Relaxed structures from a DFT study of P on Si's site at the C core of the Lomer edge dislocation in SiC (F-43m)

They can include metastable forms and reference structures, such as a clean host or a free molecule. Learned potentials proposed many of the starting structures, and made any amorphous part.

The defect in the dipole's cell (C280PSi279, charge +1), relaxed in r2SCAN:
560
Lattice="15.3561 -15.482 -1.5404 15.3562 15.482 1.5401 0 0 12.3218" pbc="T T T"
Si 15.31 -13.823 0
C 13.911 -12.657 0
C 16.964 -12.728 0
Si 15.744 -9.399 0
Si 18.824 -9.446 0
Si 12.736 -9.319 0
Si 9.729 -9.205 0
C 20.431 -8.353 0
C 14.276 -8.265 0
C 17.312 -8.306 0
C 8.187 -8.194 0
C 11.27 -8.207 0
Si 6.649 -5.16 0
Si 9.726 -5.16 0
Si 12.734 -5.071 0
Si 15.729 -4.99 0
Si 18.811 -4.954 -0.001
Si 21.942 -4.888 0.009
Si 25.145 -4.888 0.009
C 8.187 -4.175 0
C 5.178 -4.058 0
C 11.197 -4.058 0
C 14.165 -3.906 0
C 17.216 -3.861 0
C 20.337 -3.793 -0.001
C 26.75 -3.793 -0.001
C 23.544 -3.653 0.042
Si 7.037 -1.038 0
Si 9.338 -1.039 0
Si 4.175 -0.678 0
Si 12.2 -0.678 0
Si 1.122 -0.585 0
Si 15.253 -0.585 0
Si 18.358 -0.519 -0.002
Si 28.729 -0.519 -0.002
Si 21.563 -0.36 -0.016
Si 25.524 -0.36 -0.016
C 15.06 -14.91 1.54
Si 14.071 -11.566 1.54
Si 17.12 -11.634 1.54
C 18.758 -10.562 1.54
C 15.661 -10.492 1.54
C 12.676 -10.375 1.54
Si 8.187 -7.181 1.54
Si 11.272 -7.185 1.54
Si 14.285 -7.196 1.54
Si 17.32 -7.196 1.54
Si 20.426 -7.212 1.54
Si 23.544 -7.215 1.54
C 6.641 -6.175 1.54
C 9.734 -6.175 1.54
C 12.778 -6.118 1.54
C 15.787 -6.083 1.54
C 18.865 -6.076 1.54
C 21.986 -6.037 1.54
Si 8.188 -3.173 1.54
Si 5.25 -3.016 1.54
Si 11.125 -3.016 1.54
Si 14.042 -2.822 1.54
Si 17.098 -2.762 1.54
Si 20.25 -2.687 1.54
Si 26.837 -2.687 1.54
P 23.543 -2.555 1.54
C 6.771 -2.047 1.54
C 9.604 -2.047 1.54
C 3.926 -1.759 1.54
C 12.448 -1.759 1.54
C 15.471 -1.672 1.54
C 18.573 -1.615 1.54
C 28.514 -1.615 1.54
C 21.818 -1.51 1.54
C 25.27 -1.51 1.54
Si 6.231 1.434 1.54
Si 10.143 1.434 1.54
Si 3.044 1.596 1.54
Si 13.331 1.596 1.54
Si 16.421 1.659 1.54
Si 19.443 1.756 1.54
Si 27.644 1.756 1.54
Si 22.254 2.09 1.54
Si 24.833 2.09 1.54
C 8.187 2.409 1.54
C 4.777 2.655 1.54
C 11.598 2.655 1.54
C 14.767 2.754 1.54
C 17.82 2.825 1.54
C 20.702 3.047 1.54
C 26.386 3.047 1.54
C 23.544 3.323 1.54
Si 6.62 5.942 1.54
Si 9.754 5.942 1.54
Si 12.907 6.036 1.54
Si 15.987 6.083 1.54
Si 18.995 6.163 1.54
Si 22.002 6.277 1.54
C 8.187 7.112 1.54
C 11.3 7.129 1.54
C 14.419 7.176 1.54
C 17.455 7.217 1.54
C 20.461 7.275 1.54
Si 18.997 10.411 1.54
Si 12.92 10.528 1.539
Si 16.002 10.492 1.54
C 14.516 11.621 1.54
C 17.566 11.576 1.54
C 23.544 -3.653 3.039
Si 15.311 -13.822 3.081
C 13.912 -12.657 3.079
C 16.965 -12.727 3.08
Si 15.744 -9.399 3.08
Si 18.824 -9.446 3.081
Si 12.736 -9.319 3.08
Si 9.729 -9.205 3.081
C 20.431 -8.353 3.081
C 14.276 -8.265 3.08
C 17.312 -8.306 3.08
C 8.187 -8.194 3.08
C 11.27 -8.207 3.08
Si 6.649 -5.16 3.081
Si 9.726 -5.16 3.08
Si 12.734 -5.071 3.08
Si 15.729 -4.99 3.081
Si 18.811 -4.954 3.082
Si 21.942 -4.888 3.072
Si 25.145 -4.888 3.072
C 8.187 -4.175 3.08
C 5.178 -4.058 3.081
C 11.197 -4.058 3.08
C 14.165 -3.906 3.08
C 17.216 -3.861 3.081
C 20.337 -3.793 3.082
C 26.75 -3.793 3.082
Si 7.037 -1.038 3.081
Si 9.338 -1.039 3.08
Si 4.175 -0.678 3.081
Si 12.2 -0.678 3.081
Si 1.122 -0.585 3.081
Si 15.253 -0.585 3.081
Si 18.358 -0.519 3.082
Si 28.729 -0.519 3.082
Si 21.563 -0.36 3.096
Si 25.524 -0.36 3.096
C 5.894 0.377 3.08
C 10.48 0.377 3.08
C 2.794 0.513 3.08
C 13.581 0.513 3.08
C 16.671 0.572 3.08
C 19.773 0.662 3.077
C 27.315 0.662 3.077
C 22.728 1.07 3.08
C 24.359 1.07 3.08
Si 8.187 3.574 3.08
Si 4.905 3.759 3.08
Si 11.47 3.759 3.08
Si 14.611 3.848 3.08
Si 17.661 3.916 3.08
Si 20.609 4.102 3.081
Si 26.478 4.102 3.08
Si 23.544 4.291 3.08
C 6.595 4.783 3.08
C 9.779 4.783 3.08
C 12.973 4.92 3.08
C 16.07 4.99 3.08
C 19.055 5.107 3.08
C 22.013 5.27 3.08
C 25.074 5.27 3.08
Si 11.305 8.27 3.08
Si 14.411 8.286 3.081
Si 17.446 8.286 3.081
Si 20.459 8.297 3.081
C 9.745 9.445 3.081
C 12.866 9.405 3.08
C 15.944 9.399 3.08
C 18.953 9.364 3.081
Si 14.633 12.72 3.08
Si 17.688 12.66 3.08
C 16.26 13.81 3.081
C 15.064 -14.908 4.621
Si 14.072 -11.565 4.62
Si 17.121 -11.634 4.621
C 18.758 -10.561 4.621
C 15.662 -10.491 4.62
C 12.677 -10.375 4.621
Si 8.187 -7.181 4.621
Si 11.272 -7.185 4.621
Si 14.285 -7.196 4.621
Si 17.321 -7.195 4.621
Si 20.431 -7.205 4.619
Si 23.544 -7.208 4.618
C 6.641 -6.175 4.621
C 9.734 -6.175 4.621
C 12.778 -6.118 4.621
C 15.787 -6.083 4.621
C 18.866 -6.075 4.621
C 21.993 -6.026 4.616
Si 8.188 -3.173 4.621
Si 5.251 -3.016 4.621
Si 11.124 -3.016 4.621
Si 14.04 -2.822 4.621
Si 17.094 -2.76 4.622
Si 20.251 -2.666 4.625
Si 26.836 -2.666 4.625
Si 23.544 -2.508 4.629
C 6.771 -2.047 4.621
C 9.604 -2.047 4.621
C 3.928 -1.759 4.621
C 12.447 -1.758 4.621
C 15.466 -1.672 4.621
C 18.562 -1.614 4.621
C 28.526 -1.614 4.621
C 21.775 -1.48 4.623
C 25.313 -1.48 4.623
Si 6.232 1.434 4.621
Si 10.143 1.434 4.621
Si 3.045 1.596 4.621
Si 13.33 1.596 4.621
Si 16.42 1.659 4.621
Si 19.442 1.756 4.622
Si 27.645 1.757 4.622
Si 22.255 2.09 4.624
Si 24.833 2.09 4.624
C 8.187 2.409 4.621
C 4.777 2.655 4.621
C 11.598 2.655 4.621
C 14.766 2.755 4.621
C 17.819 2.825 4.62
C 20.702 3.047 4.62
C 26.386 3.048 4.62
C 23.544 3.323 4.62
Si 6.62 5.942 4.621
Si 9.754 5.942 4.621
Si 12.907 6.036 4.621
Si 15.987 6.083 4.621
Si 18.995 6.163 4.621
Si 22.002 6.277 4.621
C 8.187 7.112 4.62
C 11.3 7.129 4.621
C 14.419 7.176 4.621
C 17.455 7.217 4.621
C 20.461 7.275 4.621
Si 18.997 10.411 4.621
Si 12.92 10.528 4.622
Si 16.002 10.492 4.621
C 14.516 11.621 4.621
C 17.566 11.576 4.621
C 23.544 -3.689 6.15
Si 15.313 -13.821 6.161
C 13.914 -12.654 6.161
C 16.967 -12.726 6.161
Si 15.745 -9.399 6.161
Si 18.826 -9.443 6.161
Si 12.737 -9.319 6.161
Si 9.729 -9.205 6.161
C 14.276 -8.265 6.161
C 17.313 -8.305 6.161
C 20.433 -8.349 6.16
C 8.187 -8.195 6.161
C 11.271 -8.207 6.161
Si 6.649 -5.16 6.161
Si 9.726 -5.16 6.161
Si 12.734 -5.071 6.161
Si 15.729 -4.99 6.161
Si 18.817 -4.949 6.162
Si 21.963 -4.876 6.161
Si 25.124 -4.876 6.161
C 8.187 -4.175 6.161
C 5.178 -4.058 6.161
C 11.197 -4.058 6.161
C 14.165 -3.906 6.161
C 17.215 -3.861 6.161
C 20.339 -3.79 6.161
C 26.749 -3.79 6.161
Si 7.038 -1.038 6.161
Si 9.338 -1.039 6.161
Si 4.176 -0.678 6.161
Si 12.198 -0.678 6.161
Si 1.125 -0.584 6.161
Si 15.25 -0.584 6.161
Si 18.353 -0.516 6.162
Si 28.734 -0.516 6.162
Si 21.547 -0.358 6.166
Si 25.54 -0.358 6.166
C 5.895 0.377 6.161
C 10.479 0.377 6.161
C 2.796 0.514 6.161
C 13.578 0.514 6.161
C 16.667 0.574 6.161
C 19.763 0.67 6.161
C 27.324 0.67 6.161
C 22.726 1.069 6.161
C 24.362 1.069 6.161
Si 8.187 3.575 6.161
Si 4.905 3.76 6.161
Si 11.469 3.76 6.161
Si 14.61 3.848 6.161
Si 17.66 3.916 6.161
Si 20.609 4.102 6.161
Si 26.478 4.102 6.161
Si 23.544 4.291 6.161
C 6.596 4.784 6.161
C 9.779 4.784 6.161
C 12.972 4.921 6.161
C 16.069 4.99 6.161
C 19.054 5.107 6.161
C 22.013 5.27 6.161
C 25.074 5.27 6.161
Si 11.3 8.277 6.159
Si 14.41 8.286 6.161
Si 17.446 8.286 6.161
Si 20.459 8.297 6.161
C 12.865 9.406 6.161
C 15.944 9.399 6.161
C 18.953 9.364 6.161
C 9.738 9.456 6.156
Si 14.637 12.722 6.162
Si 17.691 12.66 6.161
C 16.265 13.81 6.161
C 15.064 -14.908 7.701
Si 14.072 -11.565 7.702
Si 17.121 -11.633 7.701
C 18.76 -10.56 7.701
C 15.662 -10.491 7.702
C 12.677 -10.375 7.701
Si 8.187 -7.181 7.701
Si 11.272 -7.185 7.701
Si 14.286 -7.196 7.701
Si 17.322 -7.194 7.701
Si 20.433 -7.202 7.701
Si 23.544 -7.206 7.701
C 6.641 -6.176 7.701
C 9.734 -6.176 7.701
C 12.778 -6.118 7.701
C 15.787 -6.083 7.701
C 18.867 -6.074 7.701
C 21.989 -6.03 7.701
Si 8.188 -3.173 7.701
Si 5.251 -3.016 7.701
Si 11.124 -3.016 7.701
Si 14.04 -2.822 7.701
Si 17.094 -2.759 7.701
Si 20.252 -2.665 7.701
Si 26.835 -2.665 7.701
Si 23.544 -2.528 7.701
C 6.771 -2.047 7.701
C 9.604 -2.047 7.701
C 3.929 -1.758 7.701
C 12.446 -1.758 7.701
C 15.465 -1.671 7.701
C 18.559 -1.613 7.701
C 28.528 -1.613 7.701
C 21.771 -1.479 7.701
C 25.316 -1.479 7.701
Si 6.233 1.435 7.701
Si 10.142 1.434 7.701
Si 3.046 1.597 7.701
Si 13.329 1.596 7.701
Si 16.418 1.661 7.701
Si 19.439 1.759 7.701
Si 27.649 1.76 7.701
Si 22.255 2.089 7.701
Si 24.833 2.089 7.701
C 8.187 2.41 7.701
C 4.778 2.656 7.701
C 11.596 2.655 7.701
C 14.764 2.756 7.701
C 17.817 2.827 7.701
C 20.701 3.048 7.701
C 26.386 3.048 7.701
C 23.544 3.324 7.701
Si 6.622 5.945 7.701
Si 9.753 5.945 7.701
Si 12.905 6.039 7.701
Si 15.986 6.083 7.701
Si 18.994 6.163 7.701
Si 22.002 6.277 7.701
C 8.187 7.115 7.7
C 11.298 7.133 7.7
C 14.418 7.176 7.701
C 17.455 7.217 7.701
C 20.461 7.275 7.701
Si 18.997 10.411 7.701
Si 12.915 10.533 7.702
Si 16.002 10.492 7.701
C 14.516 11.621 7.701
C 17.566 11.575 7.701
Si 15.311 -13.822 9.241
C 13.912 -12.656 9.243
C 16.965 -12.727 9.241
Si 15.745 -9.398 9.241
Si 18.826 -9.443 9.242
Si 12.737 -9.319 9.241
Si 9.729 -9.205 9.241
C 14.276 -8.265 9.241
C 17.313 -8.305 9.241
C 20.433 -8.349 9.242
C 8.187 -8.194 9.242
C 11.27 -8.207 9.242
Si 6.649 -5.16 9.241
Si 9.726 -5.16 9.241
Si 12.734 -5.071 9.241
Si 15.729 -4.99 9.241
Si 18.817 -4.949 9.24
Si 21.963 -4.876 9.241
Si 25.124 -4.876 9.241
C 8.187 -4.175 9.241
C 5.178 -4.058 9.242
C 11.197 -4.058 9.241
C 14.165 -3.906 9.241
C 17.215 -3.861 9.241
C 20.339 -3.79 9.241
C 26.748 -3.79 9.241
Si 7.038 -1.038 9.242
Si 9.338 -1.039 9.241
Si 4.176 -0.678 9.241
Si 12.198 -0.678 9.241
Si 1.125 -0.584 9.241
Si 15.25 -0.584 9.241
Si 18.353 -0.516 9.24
Si 28.734 -0.516 9.24
Si 21.547 -0.358 9.236
Si 25.54 -0.358 9.236
C 5.895 0.377 9.241
C 10.479 0.377 9.241
C 2.796 0.514 9.242
C 13.578 0.514 9.241
C 16.667 0.574 9.241
C 19.763 0.67 9.241
C 27.324 0.67 9.241
C 22.726 1.069 9.241
C 24.362 1.069 9.241
Si 8.187 3.576 9.242
Si 4.906 3.761 9.242
Si 11.469 3.761 9.242
Si 14.61 3.849 9.241
Si 17.659 3.917 9.242
Si 20.609 4.102 9.241
Si 26.479 4.102 9.241
Si 23.544 4.291 9.241
C 6.596 4.785 9.242
C 9.779 4.785 9.242
C 12.971 4.922 9.242
C 16.069 4.991 9.242
C 19.054 5.107 9.242
C 22.013 5.27 9.242
C 25.074 5.27 9.242
Si 11.298 8.28 9.241
Si 14.409 8.288 9.241
Si 17.445 8.286 9.241
Si 20.459 8.297 9.241
C 12.865 9.407 9.241
C 15.944 9.399 9.241
C 18.953 9.364 9.241
C 9.742 9.452 9.241
Si 14.637 12.723 9.241
Si 17.691 12.66 9.241
C 16.266 13.811 9.241
C 23.544 -3.689 9.253
C 15.06 -14.91 10.782
Si 14.071 -11.566 10.782
Si 17.12 -11.634 10.781
C 18.758 -10.561 10.781
C 15.662 -10.492 10.782
C 12.676 -10.375 10.782
Si 8.187 -7.181 10.782
Si 11.272 -7.185 10.782
Si 14.285 -7.196 10.782
Si 17.321 -7.195 10.781
Si 20.431 -7.205 10.783
Si 23.544 -7.208 10.784
C 6.641 -6.175 10.782
C 9.734 -6.175 10.782
C 12.778 -6.118 10.782
C 15.787 -6.083 10.782
C 18.866 -6.075 10.781
C 21.993 -6.026 10.786
Si 8.188 -3.173 10.782
Si 5.251 -3.016 10.782
Si 11.124 -3.016 10.781
Si 14.04 -2.822 10.781
Si 17.094 -2.76 10.78
Si 20.251 -2.666 10.777
Si 26.836 -2.666 10.777
Si 23.544 -2.508 10.773
C 6.771 -2.047 10.782
C 9.604 -2.047 10.782
C 3.928 -1.759 10.782
C 12.447 -1.758 10.781
C 15.466 -1.672 10.781
C 18.562 -1.614 10.781
C 28.526 -1.614 10.781
C 21.775 -1.48 10.779
C 25.312 -1.48 10.779
Si 6.232 1.434 10.782
Si 10.143 1.434 10.782
Si 3.045 1.596 10.782
Si 13.33 1.596 10.781
Si 16.42 1.66 10.781
Si 19.442 1.757 10.781
Si 27.645 1.757 10.78
Si 22.255 2.09 10.778
Si 24.833 2.09 10.779
C 8.187 2.41 10.782
C 4.777 2.655 10.782
C 11.597 2.655 10.781
C 14.766 2.755 10.782
C 17.819 2.825 10.783
C 20.701 3.047 10.782
C 26.386 3.048 10.782
C 23.544 3.323 10.782
Si 6.622 5.945 10.782
Si 9.753 5.945 10.782
Si 12.905 6.039 10.782
Si 15.986 6.083 10.782
Si 18.994 6.163 10.782
Si 22.002 6.277 10.782
C 8.187 7.115 10.783
C 11.298 7.133 10.783
C 14.418 7.177 10.782
C 17.455 7.217 10.782
C 20.461 7.275 10.782
Si 18.997 10.411 10.782
Si 12.915 10.533 10.781
Si 16.002 10.492 10.781
C 14.516 11.621 10.782
C 17.566 11.575 10.782
C 5.894 0.377 12.322
C 10.48 0.377 12.322
C 2.794 0.513 12.322
C 13.58 0.513 12.322
C 16.671 0.572 12.322
C 19.773 0.662 12.325
C 27.315 0.662 12.325
C 22.728 1.07 12.322
C 24.359 1.07 12.322
Si 8.187 3.575 12.322
Si 4.905 3.76 12.322
Si 11.47 3.76 12.322
Si 14.611 3.848 12.322
Si 17.66 3.916 12.322
Si 20.609 4.102 12.322
Si 26.478 4.102 12.322
Si 23.544 4.291 12.322
C 6.596 4.784 12.322
C 9.779 4.784 12.322
C 12.973 4.92 12.322
C 16.069 4.99 12.322
C 19.055 5.107 12.322
C 22.013 5.27 12.322
C 25.074 5.27 12.322
Si 11.3 8.277 12.324
Si 14.41 8.287 12.321
Si 17.446 8.286 12.322
Si 20.459 8.297 12.322
C 12.865 9.407 12.322
C 15.944 9.399 12.322
C 18.953 9.364 12.322
C 9.738 9.456 12.327
Si 14.637 12.722 12.321
Si 17.691 12.66 12.322
C 16.265 13.81 12.322
